First-principles data

NaHoIn6 [P4/mmm, no. 123] | PBEsol, quasi-harmonic to first order | mean linear thermal expansion at 300 K by PBEsol: 25.4 10⁻⁶/K | mean Grüneisen parameter at 300 K by PBEsol: 2.03 | thermal pressure coefficient at 300 K by PBEsol: 3.45 MPa/K
NaZn3ScS5 [R3m, no. 160] | r2SCAN meta-GGA | volume: 20 Å³/atom
potassium azide (KN3) [C2/m, no. 12] | r2SCAN meta-GGA | static dielectric constant: 6; vs lab value: KN3 (I4/mcm): static permittivity = 6.9
Pd2Hg [Cmmm, no. 65] | r²SCAN+rVV10 | formation energy: -0.2 eV/atom
ThAg2As2 [P-3m1] | HSE06 hybrid DFT | electronic permittivity: 14.56 | lowest optical vibration at Γ: 69 cm⁻¹ | highest vibration at Γ, with the longitudinal shift: 200 cm⁻¹
Bi2ScSe4Br [C2/m], temperature: 300 | Boltzmann equation in PET-MAD, on a structure that the potential relaxed and DFT didn't | share of the lattice thermal conductivity that is tunnelling between modes at 300 K by the Boltzmann equation in a learned potential: 10 % | share of the heat-carrying phonons' scattering that is by four-phonon collisions at 300 K by the Boltzmann equation in a learned potential: 19 % | free path beyond which half of the heat is carried at 300 K by the Boltzmann equation in a learned potential: 4.9 nm
silver metaniobate (AgNbO3) [Pnma, no. 62] | r2SCAN meta-GGA | density: 6.75 g/cm³ | energy above competing phases: 18 meV/atom | cohesive energy: 5.64 eV/atom; vs lab value: AgNbO3 (perovskite type): density = 6.782 g/cm³ (X-ray cell volume)
Mg2Al [P-62m, no. 189], wavelength: 532, thickness: 10 | DFT (PBE) | least plasma energy over polarisations: 7.01 eV | reflectance at 532 nm: 88 % | plasmonic quality −ε1/ε2 at 532 nm: 2.61 | lightness L*: 95 | redness a*: 0.00 | yellowness b*: -1
CaHgBi [F-43m, no. 216] | DFT (PBEsol) | density: 8.21 g/cm³ | states at Fermi level: 0.72 per eV per atom
Bi2TaSbO8 [P-1, no. 2] | HSE06 hybrid DFT | volume: 14 Å³/atom
barium iodate (Ba(IO3)2) [Cm, no. 8] | r2SCAN meta-GGA | net magnetic moment: 0.0 μB/atom
CsSnAs3O6 [R3, no. 146] | r2SCAN meta-GGA | net magnetic moment: 0.0 μB/atom
TiWTc2 [Fm-3m, no. 225] | phonons alone in r²SCAN, at 300 K | mean free path of electrons at 300 K in r2SCAN: 31.7 nm
LiAgSe [P4/nmm] | HSE06 hybrid DFT | computed least direct gap: 1.60 eV
ordered TlI0.75Br0.25 [Pm-3m, no. 221] | HSE06+D3 | volume: 40 Å³/atom
Y3CSb [Pm-3m] | r2SCAN meta-GGA | width of the hyperbolic range of photon energy: 0.00 eV | chroma C*: 11 | lightness L*: 62 | redness a*: 11 | yellowness b*: 2 | least plasma energy over polarisations: 4.49 eV
Heusler Pd2TiSn [Fm-3m] | r2SCAN meta-GGA | share of sunlight that a flat surface absorbs: 51 % | plasmonic quality −ε1/ε2 at 633 nm: 0.00 | reflectance at 633 nm: 44 % | transmittance of daylight through a film 10 nm thick: 23 % | contrast of the reflectance between polarisations at 633 nm: 0 points | ratio of the second-greatest to the greatest of the three principal plasma energies: 1
NaBr2Cl [P4/mmm] | r²SCAN+rVV10 | volume: 31 Å³/atom
SrMg5Sn3 [P4/mmm, no. 123] | r2SCAN meta-GGA | formation energy: -0.3 eV/atom
half-Heusler HfCoSb, element: Sb | r²SCAN, harmonic | root-mean-square displacement of Sb along one axis at 298 K by r2SCAN: 0.06 Å
LiY2Si2 [P4/mbm, no. 127] | DFT (PBE) | net magnetic moment: 0.0 μB/atom
SiP2OF2 [P-1, no. 2] | r²SCAN+rVV10 with independent particles and HSE06's gap, where absorption reaches 1 per μm (remark: by direct transitions alone, 0.10 eV above the indirect gap) | photon energy at which absorption reaches 1 per μm: 1.52 eV
CdB7N7 [P-6, no. 174] | r²SCAN+D4 | density: 1.89 g/cm³
Hg2SnS4 [I-4, no. 82] | r2SCAN meta-GGA | computed least direct gap: 1.11 eV